| Compound | System | Method | Remark | ETS − EIS, with the adsorbed reactant as initial state [eV] | Transition-state level on the energy profile, with the gas-phase reactant as zero [eV] |
|---|---|---|---|---|---|
| the reaction Si(CH3)3(OCH(CH2N(CH3)2)(CH3))* → dmap* + Si(CH3)3* on Ni(111) | dmap: 1-dimethylamino-2-propoxide | rev-vdW-DF2 | this method missed its lab check | 1.39 | -0.06 |